DFT results

When wurtzite Al0.83Sc0.17N with Lu on 12.5% of the cation sites (stress-free, one quasi-random Al34Sc8Lu6N48 cell, lowest unconstrained path found for polarization reversal in 48 formula units) is calculated with HSE06 on r2SCAN+rVV10 geometries (remark: not checked against measurements), the switching barrier is 52.2 meV per formula unit.